crystal; symmetry; case; theory; remark; result
Au1 C4 Nb8 Sn3; Imm2; -; hybrid DFT (HSE06); -; computed band gap Eg 0.00 eV
Se1 Sn6 Te5; C2/m; -; B1WC; -; computed band gap Eg 0.20 eV
Al5 Ga2 P7; R3m; -; PET-OMat-S (machine-learned potential); without LO-TO splitting; ω_max(Γ) 465 1/cm
HfPdCu; I4mm; -; DFT-PBEsol; -; "elastic stiffness c13 121.2 GPa; elastic stiffness c33 310.4 GPa; elastic stiffness c44 68.16 GPa; Poisson's ratio (Hill) 0.336"
F2 Mn1 S6; C2/m; FM ordering; DFT (LDA); -; V/N 17.0 Å3/atom
Cu1 La4 O7; C2/m; under an applied pressure of 10 GPa; DFT-PBEsol; -; V/N 13.8 Å3/atom
BeZnSeTe; Pmm2; -1% biaxial strain in the (010) plane; DFT (r2SCAN); -; "unit-cell edge length a 3.938 angstrom; length of lattice vector b 4.030 angstrom; c-axis lattice parameter 5.629 angstrom; mass density 5.223 g cm⁻³; mean NN distance 2.373 angstrom; minimum first-shell distance around Te 2.437 angstrom"
Al2 As5 B4 N1; Cm; -; rSCAN; doubtful: it includes the strain energy of another functional's geometry; formation energy from the elements -0.11 eV atom⁻¹